Simulation summary

KYSnBr6 (No. 163) was studied in r2SCAN+rVV10, where its E(VB) − E(VB−1) equals 0.00 eV.

Within r2SCAN shifted to the HSE06 gap, La2O2Se (No. 194) is found to have an ordinary refractive index at 589 nm of 2.29 and a c-axis refractive index at 589 nm of 2.36.

Within r2SCAN, La4NiGa (C2/c) is found to have a free-carrier plasma frequency of 2.31 eV, a r.m.s. Fermi speed of 2.72 ×10⁵ m/s, a λ × ρ0 of 26.6 ×10⁻¹⁶ Ω m², a minimum unscreened plasma frequency of 2.09 eV, a largest principal plasma frequency of 2.58 eV and a ρλ along the most favorable axis of 21.4 ×10⁻¹⁶ Ω m².

Ba2Cd2O2SeS (No. 156) was studied in r2SCAN+rVV10, where its E(VB) − E(VB−1) equals 0.00 eV.